Computed values

formula & space group & system & theory & remark & result \\
\hline
cubic thorium scandium arsenide (ThSc$_3$As$_4$) & Pm$\bar{3}$m & La substituting for Th, 1 out of 4 & rev-vdW-DF2 & - & N(E) within ~0.4 eV of E$_F$ 0.276 states/eV per atom \\
rhombohedral Zr$_2$FeCo$_3$ intermetallic & R$\bar{3}$m & Na substituting for Zr, dopant: Na, 25% & vdW-DF-cx & - & N(E) within ~0.4 eV of E$_F$ 1.118 states/eV per atom; degree of spin polarisation around E$_F$ -30.90 %; net μ$_{spin}$ per cell 7.91 Bohr magnetons; largest atomic spin magnetic moment 2.130 Bohr magnetons \\
tetragonal hafnium carbide (HfC) & I4/mmm & with +1% equibiaxial strain applied parallel to (001) & optB86b-vdW & - & N(E) within ~0.4 eV of E$_F$ 0.140 states/eV per atom \\
monoclinic ordered Ta$_{0.5}$Nb$_{0.5}$Al$_3$ & C2/m & - & DFT (r2SCAN) & - & N(E) within ~0.4 eV of E$_F$ 0.137 states/eV per atom \\
rock-salt ZrN & Fm-3m & - & optB88-vdW & - & N(E) within ~0.4 eV of E$_F$ 0.306 states/eV per atom \\
inverse Heusler RuMn$_2$Si & F$\bar{4}$3m & neutral Ru-on-Mn antisite (next to 4 Mn and 4 Si), cell size N$_{atoms}$ = 32 & DFT (PBE) & doubtful & N(E) within ~0.4 eV of E$_F$ 0.481 states/eV per atom; degree of spin polarisation around E$_F$ 78.56 %; net μ$_{spin}$ per cell 17.05 Bohr magnetons; largest atomic spin magnetic moment 2.646 Bohr magnetons \\
Ti2N & Fddd & - & DFT (PBE) & - & N(E) within ~0.4 eV of E$_F$ 0.473 states/eV per atom \\
rhombohedral Si$_2$CGe & R3m & - & WC & - & N(E) within ~0.4 eV of E$_F$ 0.267 states/eV per atom \\
rhombohedral gold antimonide (Au$_5$Sb) & R32 & Bi substituting for Sb, 1 out of 4 & rev-vdW-DF2 & - & N(E) within ~0.4 eV of E$_F$ 0.284 states/eV per atom \\
TaMoCN & P-6m2 & - & DFT (PBEsol) & - & N(E) within ~0.4 eV of E$_F$ 0.421 states/eV per atom \\
Ga8P5N3 & I4/mmm & - & DFT-LDA & - & N(E) within ~0.4 eV of E$_F$ 0.404 states/eV per atom \\
hexagonal ReB$_2$ & - & Se substituting for B, 1 out of 16 & TPSS & - & N(E) within ~0.4 eV of E$_F$ 0.157 states/eV per atom \\
orthorhombic Nb$_2$CN & Pmmn & - & DFT (PBE) & - & N(E) within ~0.4 eV of E$_F$ 0.410 states/eV per atom \\
CaBe2Ge2 & Cmme & Ga substituting for Ge (5-fold site), 1 in 12 & PBE+D3(BJ) & - & N(E) within ~0.4 eV of E$_F$ 0.170 states/eV per atom \\
rutile-type IrO$_2$ & - & Cl substituting for O, 1 out of 16 & DFT (PBE) & - & N(E) within ~0.4 eV of E$_F$ 0.477 states/eV per atom \\
monoclinic iron cobalt nickel boride (Fe$_2$CoNiB$_4$) & Pm & Ga substituting for Fe (site 2 of 2), dopant: Ga, 25% & DFT (PBEsol) & - & N(E) within ~0.4 eV of E$_F$ 0.476 states/eV per atom; net μ$_{spin}$ per cell 0.000 Bohr magnetons; largest atomic spin magnetic moment 0.000 Bohr magnetons \\
full-Heusler SnMnNi$_2$ & - & - & DFT-LDA & - & N(E) within ~0.4 eV of E$_F$ 0.673 states/eV per atom; degree of spin polarisation around E$_F$ -25.23 %; largest atomic spin magnetic moment 3.254 Bohr magnetons \\
CoAg3 & Pm-3m & - & DFT-LDA & doubtful & N(E) within ~0.4 eV of E$_F$ 1.231 states/eV per atom; degree of spin polarisation around E$_F$ -78.27 % \\
TiSn3S4Te4 & C2/m & - & DFT-LDA & - & N(E) within ~0.4 eV of E$_F$ 0.441 states/eV per atom \\
Pt5CdAs & P4/mmm & - & DFT (PBEsol) & doubtful & N(E) within ~0.4 eV of E$_F$ 0.437 states/eV per atom \\
orthorhombic titanium silicide (TiSi) & Cmmm & Ta substituting for Ti, 1 out of 16 & DFT (PBEsol) & - & N(E) within ~0.4 eV of E$_F$ 0.589 states/eV per atom \\
TiMoSe4 & P-6m2 & V substituting for Mo, 1 in 4 & GFN1-xTB (tight binding) & doubtful: it relaxed to a cell whose proportions differ from the given one's by over 8% & N(E) within ~0.4 eV of E$_F$ 0.803 states/eV per atom \\
monoclinic Ge$_3$C & C2/m & Sb substituting for Ge (4-fold site), dopant: Sb, 8.33% & DFT (PBEsol) & - & N(E) within ~0.4 eV of E$_F$ 0.146 states/eV per atom \\
trigonal hafnium tantalum carbide (HfTa$_2$C$_3$) & P$\bar{3}$m1 & - & DFT (PBEsol) & - & N(E) within ~0.4 eV of E$_F$ 0.281 states/eV per atom \\
orthorhombic Si$_6$C$_5$Ge & Pmm2 & B substituting for C (site 3 of 3), dopant: B, 10% & DFT (PBEsol) & - & N(E) within ~0.4 eV of E$_F$ 0.055 states/eV per atom \\
tetragonal TiTa$_2$Co$_9$ intermetallic & P4/mmm & Ni substituting for Co (site 4 of 4), dopant: Ni, 5.56% & DFT (PBE) & - & N(E) within ~0.4 eV of E$_F$ 1.058 states/eV per atom \\
rhombohedral WTiCP & R3m & - & r²SCAN+SOC & - & N(E) within ~0.4 eV of E$_F$ 0.467 states/eV per atom \\
Hf2CN & P-3m1 & - & DFT (PBE) & - & N(E) within ~0.4 eV of E$_F$ 0.295 states/eV per atom \\
monoclinic Pt$_2$SSe$_2$Te & Pm & P substituting for Se (site 1 of 2), 1 out of 8 & PBE+D3(BJ) & - & N(E) within ~0.4 eV of E$_F$ 0.286 states/eV per atom \\
rhombohedral MgCu$_2$ intermetallic & R$\bar{3}$m & Fe substituting for Cu (site 2 of 2), 6.25% Fe doping, -1.5% biaxial strain in the (111) plane & DFT (PBEsol) & - & N(E) within ~0.4 eV of E$_F$ 0.458 states/eV per atom; degree of spin polarisation around E$_F$ -18.10 %; net μ$_{spin}$ per cell 2.139 Bohr magnetons; largest atomic spin magnetic moment 2.253 Bohr magnetons \\
hexagonal Ti$_3$Pb intermetallic & P6$_3$/mmc & Mg substituting for Pb, 25% Mg doping, +1.2% biaxial strain in the (0001) plane & DFT-LDA & - & N(E) within ~0.4 eV of E$_F$ 1.238 states/eV per atom \\
orthorhombic iridium tungsten oxide (IrWO$_5$) & Amm2 & neutral Ir-on-W antisite, cell size N$_{atoms}$ = 28 & DFT (r2SCAN) & - & N(E) within ~0.4 eV of E$_F$ 0.278 states/eV per atom \\